First-principles data

formula, symmetry, system, theory, density of states within about 0.4 eV of the Fermi level [states/eV per atom]
Ga₅RhSc, P4/mmm, "Au(Rh), substitution level 1/4", PBEsol, 0.320
Zr3Pd5, P4/mmm, -, PBEsol, 0.598